Calculated properties

- near-interface N_Si in the SiO$_{2}$/Si(001) system, 2.9 Å into the Si from interface 2, at a site bonded to 4 Si: HSE06 hybrid DFT (remark: one site in one model; this method missed its lab check) (0/-1) charge transition level above the a-SiO$_{2}$ VBM 4.72 eV, CTL (0/-1) depth below the a-SiO$_{2}$ CBM 2.75 eV